According to harmonic transition-state theory on RPBE//rev-vdW-DF2, *CH3OH → *CH2OH + *H on CO*-precovered Ir(211), 9.1 CO* nm⁻² (A = 1.09 nm²) has a log10 of the reactive sticking probability at 300 °C, assuming no blocking by the layer of -18.5.
According to binary-encounter-Bethe (BEB) theory on G0W0 levels//ωB97X-D3(BJ), gaseous InF3(PMe3) (name: trifluoro(trimethylphosphine)indium) (remark: not checked against measurements) has a 12 eV total electron ionisation (EI) cross-section of 0.0890 Å², a 15 eV total electron ionisation (EI) cross-section of 1.16 Å², a 20 eV total electron ionisation (EI) cross-section of 4.92 Å², a 30 eV total electron ionisation (EI) cross-section of 11.2 Å², a 50 eV total electron ionisation (EI) cross-section of 17.2 Å² and a 70 eV total electron ionisation (EI) cross-section of 19.1 Å².